Computed values

r2SCAN+rVV10 predicts that HgZn36Mn2PtTe40 (space group Pm) (remark: the magnetic order is undecided) has a magnetic moment of 0.1 Bohr magnetons per atom.

r2SCAN predicts that Ti6C2N (space group P42/mnm) has a formation energy from the elements of -1.0 eV atom⁻¹.

HSEsol predicts that Ga2ZrSe4 (space group P3m1) has a formation energy from the elements of -1.1 eV atom⁻¹.

r2SCAN predicts that the (001) TaPd3 surface (space group Pmmn) has a work function φ of 4.8 eV.

r2SCAN predicts that NaPdVO4 (space group P4122) has a formation energy from the elements of -1.9 eV atom⁻¹.

HSEsol predicts that Hf2TiO6 (space group C2/c) has a calculated bandgap energy of 5.0 eV.

r2SCAN predicts that the (0001) LiTa3N4 surface (space group P-3m1) has a work function φ of 1.9 eV.

r2SCAN gives LaP5O14 (lanthanum ultraphosphate) (space group P21/c) a D_calc of 3.23 g cm⁻³, a decomposition energy (negative if stable) of -30 meV/atom and an energy of cohesion of 5.58 eV atom⁻¹.

r2SCAN+rVV10 predicts that HgSn7S8 (space group Pmc21) has a magnetic moment of 0.0 Bohr magnetons per atom.

r2SCAN predicts that Hf2In2N (space group R-3m) has a formation energy from the elements of -0.9 eV atom⁻¹.

r2SCAN gives Hf2Ti2N3 (space group R-3m) a formation energy from the elements of -1.7 eV atom⁻¹.

the study of a defect (r2SCAN, against HSE06's band edges) predicts that interstitial H in SrCa2Sn3Te6 (space group P-3m1) has a defect formation energy at mid-gap under the most favorable growth conditions of 1.41 eV.

r2SCAN+rVV10 predicts that BeGa2Se4 (space group I-42m) has an atomic volume of 22 Å³ per atom.

HSE06 predicts that AcCu7In6O14 (space group R-3) has a formation energy from the elements of -1.3 eV atom⁻¹.

r2SCAN gives Hf4AsN4Te (space group P2/m) an incompressibility of 156 GPa.

r2SCAN+rVV10 predicts that NaBiS2 (space group C2/c) has an atomic volume of 23 Å³ per atom.